r²SCAN gives Ca2PdAu in P4/mmm a volume-normalised absorption cross-section of a small spherical particle in water over 400–700 nm of 39 μm²/μm³ and a volume-normalised absorption cross-section of a small spherical particle in water over 700–1350 nm of 3.9 μm²/μm³.
r²SCAN gives hexagonal Ag6Ba2La in No. 191 a volume-normalised absorption cross-section of a small spherical particle in water over 400–700 nm of 35 μm²/μm³ and a volume-normalised absorption cross-section of a small spherical particle in water over 700–1350 nm of 7.1 μm²/μm³.
r²SCAN predicts that tetragonal Cu2Y2Zn in No. 127 has a volume-normalised absorption cross-section of a small spherical particle in water over 400–700 nm of 23 μm²/μm³ and a volume-normalised absorption cross-section of a small spherical particle in water over 700–1350 nm of 5.4 μm²/μm³.
r²SCAN predicts that orthorhombic Al5Cu4Sr2 in No. 69 has a volume-normalised absorption cross-section of a small spherical particle in water over 400–700 nm of 18 μm²/μm³ and a volume-normalised absorption cross-section of a small spherical particle in water over 700–1350 nm of 5.4 μm²/μm³.